DFT results

interstitial C at the coincidence interface of C54 TiSi2(001) with bcc Ta(110) (most stable site, one solute atom per 1.18 nm², matched at 6:15 surface cells, rotated by 10.7°, Ta strained by 1.6% and 0.2%, with a the shortest axis and c the longest) was studied in r2SCAN meta-GGA (remark: an idealized interface, with no sites tried inside the Ta), where its shortest C-Ta distance from the solute equals 2.05 Å, its shortest C-Ti distance from the solute equals 2.27 Å, its Bader charge on the C solute atom equals -1.99 e and its V_Vor(C solute) equals 10.1 Å3.
C dopant at the coincident-lattice interphase boundary between Cu(111) and body-centred cubic Ta(110) (energetically preferred site, coverage of one solute per 0.78 nm², surface cells matched 14:10, misorientation 10.2°, Ta in-plane strains 3.1% and -2.7%) was studied in r2SCAN meta-GGA (remark: an idealized interface, with no sites tried inside the Ta), where its shortest C-Ta distance from the solute equals 2.06 Å, its shortest C-Cu distance from the solute equals 2.29 Å, its Bader charge on the C solute atom equals -1.86 e and its V_Vor(C solute) equals 10.4 Å3.